Computed values

formula; symmetry; case; theory; remark; result
α-quartz SiO₂; P3₂21, #154; sulfur-vacancy pair (S_O–V_O), charge +1, spin 1/2, about C1 symmetry, nucleus: Si with 4 O at 1.58 to 1.81 Å, part of the defect, 4.5 Å from the atom with the most spin; HSE06; "this charge is never the stable one; the isotropic part lacks core polarization"; "isotropic ²⁹Si hyperfine coupling a 0.04 MHz; axial ²⁹Si hyperfine coupling b (A∥ = a + 2b) -0.22 MHz"
hydroxylated anatase TiO2(001), with 4.7 terminal OH per nm²; -; "surface O atom (bonded to H and Ti, and to Ga of the adsorbate; donating an H bond to O; 0.1 Å below the adsorbate-free surface's top heavy atom) beside the adsorbed product of the step O-H* + GaMe3 → O-GaMe2* + CH4, coverage 0.78 per nm²"; HSE06 ΔSCF on r2SCAN+rVV10 geometries; "its lab check passed, but had no case like this; the real surface's full reconstruction is left out; the product may have lower forms"; "core-level O 1s binding energy (from the vacuum level of the adsorbate-free surface, calibrated to one measured line) 536.83 eV; core-level O 1s binding-energy shift (relative to the substrate's own line) 1.07 eV"
clean (010)-oriented NiSi surface (Pnma convention, b shorter than a and c); -; "C atom (bonded to 3 H and C; one of 2 alike) of intact adsorbed ZnEt2, adsorption density 0.44 nm⁻²"; r2SCAN ΔSCF on r2SCAN+rVV10 geometries; "not checked against measurements; the thin slab distorts; the surface is metastable, as it has a lower form; at best metastable, as a reacted form is lower"; "core-level C 1s binding-energy shift (relative to C bonded to 3 H and C in gaseous ZnEt2, after adding the adsorbate-free surface's work function) -1.60 eV; initial-state part of the C 1s shift (relative to C bonded to 3 H and C in gaseous ZnEt2, after adding the adsorbate-free surface's work function) 0.55 eV; final-state (screening) part of the C 1s shift (relative to C bonded to 3 H and C in gaseous ZnEt2, after adding the adsorbate-free surface's work function) -2.15 eV"
amorphous oxide with a metal composition of In:Ga:Zn = 1:3:2; -; "Zn atom (neighbours O at 1.93, 1.94 and 2.13 Å; H at 1.68 Å; nearest metal Ga at 2.98 Å; 1.68 Å from the defect) at an O vacancy holding one H (charge +1; as H on metal; the missing O was bonded to 2 In, 1 Ga and 1 Zn; nearest metals In at 2.0 Å, Zn at 2.1 Å, In at 2.4 Å, Ga at 3.0 Å and Ga at 3.3 Å)"; r2SCAN ΔSCF; "not checked against measurements; a learned potential made the glass; without the cell's charged background, about 0.2 eV higher per unit of positive charge"; core-level Zn 2p binding-energy shift (relative to its element's mean in the defect-free film) 0.37 eV
SiHCl3 adsorbed on Si-terminated MnP-type RhSi(011) (axes b < a < c) precovered with 3.8 CH2CHCH2 per nm²; -; slab cell with a surface area of 1.58 nm²; RPBE//rev-vdW-DF2; "the same calculation in rev-vdW-DF2 missed its lab check on clean surfaces; the layer has a lower arrangement that the search missed"; adsorption energy (negative if bound) -0.02 eV
aqueous cleavage of the Si-O bond of Si(OH)3-OH by water (helped by acetic acid); -; associative attack at 1 molar etchant, with 3 more water molecules included explicitly; PBE0-D3(BJ)/SMD//B3LYP-D4; this method missed its lab check; "Gibbs energy barrier at 25 °C (largest rise from the reactants or any minimum reached first) 64.8 kJ/mol; log10 of the Eyring rate per bond in s⁻¹ (25 °C, 1 mol/L of etchant) 1.4"
Rh(cod) adsorbed on Rh(100); -; cod: 1,5-cyclooctadiene; r2SCAN+rVV10//rev-vdW-DF2; the same calculation in rev-vdW-DF2 missed its lab check; formation energy (against Rh(s), CH4(g) and H2(g)) 6.97 eV
Mo; Im-3m, #229; Cu-P complex formed by replacing two Mo atoms with one Cu and one P, supercell of 108 sites, pair distance 3.29 Å, ideal sites 3.15 Å apart, 4 shared host neighbours; RPBE on rescaled r2SCAN geometries; the same calculation in r2SCAN missed its lab check on indium's pairs in Cu and Ag; binding energy (positive if they attract) 0.133 eV
second transition state in the aqueous cleavage of the Si-O bond of Si-OH at a corner of the cube Si8O12, whose other corners bear H (a cluster model of SiO2) by acid hydrolysis with H3O⁺; -; "3 further explicit waters, etchant at 1 mol/L, associative path; at this point: Si-O breaks and 2 H transfers"; B3LYP-D4/C-PCM; -; "Si-O distance (bond to the leaving group) 2.290 Å; magnitude of the imaginary frequency 116 cm-1"
β-Ga₂O₃; -; carbon-zinc pair (C_O–Zn_Ga), minimum-energy configuration at every charge state; HSE06; not checked against measurements; "relaxation volume (charge +3, Fermi level at the valence band top) 8.6 Å³; relaxation volume (charge +3, Fermi level at the conduction band bottom) 30.9 Å³; slope of the formation energy with tensile biaxial strain in the (001) plane (charge +3, Fermi level at the valence band top) -132 meV/%; slope of the formation energy with tensile strain under uniaxial stress along [100] (charge +3, Fermi level at the valence band top) -40 meV/%"
am-Al₂O₃ with a surface F concentration of 7.2 at./nm²; -; "O atom (bonded to C; one of 5 alike) of intact adsorbed W(CO)6, adsorption density 0.90 nm⁻²"; PBEsol ΔSCF on r2SCAN+rVV10 geometries; "its lab check passed, but had no case like this; one small patch, and a learned potential made the glass; the surface is metastable, as it has a lower form"; "core-level O 1s binding energy (from the vacuum level of the adsorbate-free surface, calibrated to one measured line) 540.04 eV; core-level O 1s binding-energy shift (relative to the substrate's own line) 2.30 eV"
reaction Co(iPr-dad)* → Co(CH3CH(CH3)NCHCNCH(CH3)CH3)* + H* on Co/Si-terminated CoSi2(110); -; iPr-dad: 1,4-diisopropyl-1,4-diazabutadiene; harmonic transition-state theory on optB88-vdW//rev-vdW-DF2; "the same calculation in rev-vdW-DF2 missed its lab check on barriers; the barrier may be too low, as DFT didn't follow the whole path; the barrier may be far too high, as the path may not begin at the reactant's lowest pose"; "log10 of the forward rate constant in s⁻¹ (200 °C) 5.9; log10 of the forward rate constant in s⁻¹ (300 °C) 7.3; log10 of the forward rate constant in s⁻¹ (400 °C) 8.4; log10 of the backward rate constant in s⁻¹ (300 °C, per site at unit coverages) 7.8"
(2×1) Si(100) with one hydrogen atom chemisorbed on each atom of the surface dimers; -; "etch step H2O2(g) → H2O (near the surface, with no covalent bond to it) + O (on the site's neighbour Si and a further Si), with the surface's Si-Si parted (the first reaction of H2O2 near the Si-Si back bond of (*Si)2(*SiH)SiH; biaxially strained by +2%), A_cell = 1.23 nm²"; HSE06-D3(BJ)//r2SCAN+rVV10 with a ωB97M-V cluster correction; not checked against measurements; "adsorption energy before reaction (negative if bound) -0.27 eV; reaction energy (from the separated reactants to the product) -5.24 eV"
AlH(CH₃)₂* + RuF₅* -> AlH(CH₃)₂F* + RuF₄* on Al/Ru-terminated RuAl (110); -; -; r2SCAN+rVV10//rev-vdW-DF2; "this method puts whole depositions too far uphill; the energy of spin polarization is rev-vdW-DF2's; the slab's lower magnetic state isn't used"; reaction energy (each species adsorbed separately) -0.99 eV
wurtzite GaN; P63mc; Be on Ga's site next to a vacancy of Ga, charge -2, spin 1, about C1 symmetry, nucleus: Ga with 4 N at 1.92 to 1.97 Å, 1.92 Å from the atom with the most spin; HSE06; -; "net spin on the atom (in its Voronoi cell) -0.004 electrons; net s spin on the atom (in its PAW sphere) -0.007 electrons; net p spin on the atom (in its PAW sphere) -0.012 electrons; net d spin on the atom (in its PAW sphere) 0.009 electrons"
a Ge dangling bond (backed by three Ge) near the interface of GeO2 on Ge(001); -; 0.9 Å into the Ge from interface 1, total charge 0, reaction: Ge-H → bare Ge + H in a nearby bond; RPBE; "one path at one site in one model; not checked against measurements"; "forward barrier 1.65 eV; reverse barrier 0.64 eV; reaction energy (final less initial state) 1.01 eV"